Calculated properties

a shorted VN/KNbO₃/VN ferroelectric capacitor (tetragonal P4mm film, all layers (001)-oriented) (16 cation planes thick, ending in NbO2 below and KO above, rock-salt VN strained to fit the film, started as one domain, polarized toward the top interface, polarity named as it started) was studied in LDA on r2SCAN+rVV10 geometries (remark: not checked against measurements; the film split into two opposed domains, so its polarization and field are only means; carriers spilled into the film in r2SCAN+rVV10, so barriers and fields reflect a pinned band edge, not the interface; rough, as the potential in the film isn't linear), where its out-of-plane electric field in the film (negative when opposite to the polarization) equals -1.2 MV/cm. a vacancy of B beside O on N's site in free-standing monolayer h-BN was studied in r2SCAN+rVV10 (remark: such values missed their lab check), where its (-/0) level relative to the valence band maximum equals 2.35 eV and its ε(0/-1) vs. vacuum equals -3.69 eV. Within PBEsol ΔSCF on r2SCAN+rVV10 geometries, a surface F atom (bonded to Si, and to Hf of the adsorbate; 0.1 Å above the adsorbate-free surface's top heavy atom) beside intact adsorbed Hf(MeCp)2Me(OMe) on amorphous SiO2 with 4.1 F per nm² (coverage 0.69 per nm²) (remark: its lab check passed, but had no case like this; one small patch, and a learned potential made the glass; the surface is metastable, as it has a lower form; partly dissociated, with a bond stretched by over 18%) is found to have a F 1s BE (vs. E_vac of the adsorbate-free surface, one-point calibration to experiment) of 691.51 eV. An In atom (bonded to 5 O; 3.93 Å from the defect) at an O vacancy with one H 3.2 Å away (charge -1; as H on metal; the missing O was bonded to 3 In and 1 Ga; the metals nearest to the vacant site are Zn at 1.4 Å, In at 1.8 Å, In at 2.3 Å, Ga at 3.0 Å and Ga at 3.5 Å) in low-density a-InGaZnO₄ (ρ = 5.53 g/cm³) was studied in r2SCAN (remark: not checked against measurements; a learned potential made the glass; metals trap two of the electrons, and in HSE06 such forms are almost never as stable as charge +1; includes a lasting rearrangement of the glass; without the cell's charged background, about 0.2 eV higher per unit of positive charge; with the core hole its sign may differ), where its In 1s binding energy shift in the initial-state approximation, relative to the In mean in the pristine film equals 0.30 eV and its ΔE_B(In 1s, initial state) with respect to the same site in the defect-free cell equals 0.03 eV. Within optB86b-vdW on r2SCAN geometries, W migration by the vacancy mechanism in Mo3Al (Pm-3n) (on Mo's site, paired with a vacancy of Mo) (remark: not checked against measurements) is found to have a solute–vacancy binding energy (positive = attractive) of 0.01 eV. An F atom (bonded to Si, and to Mo of the surface) of intact adsorbed SiMe3F on bare Mo(110) (coverage 0.89 per nm²) was studied in r2SCAN on r2SCAN+rVV10 geometries (remark: at best metastable, as a reacted form is lower), where its Q_Bader of F (ground state) equals -0.89 e, its final-state Bader charge of F, including the core-hole charge equals -0.13 e and its change in adsorbate Bader electron population from the ground state to the core-hole state (overestimates electron transfer) equals 0.24. N on S's site in zinc-blende ZnS (F-43m) (net spin 1 μB at charge 0 and 0 μB at charge -1) was studied in r2SCAN + one-dimensional multiphonon theory with HSE06 coupling (remark: one vibration describes it poorly; one charge would lose its carrier to a band; from an extrapolated curve; such values missed their lab check badly, and real capture can be far faster), where its direct multiphonon-emission cross section for valence-band hole capture at 300 K, q = -1 equals 5.7e-15 cm². Within RPBE on rescaled r2SCAN geometries, a freestanding 1.69-nm-thick (111)-oriented thin film of hafnium nitride (Fm3̄m, cubic) (atomic layers: 13, termination: Hf on both faces) (remark: this method missed its lab check on elements' work functions) is found to have a work function Φ of 4.34 eV.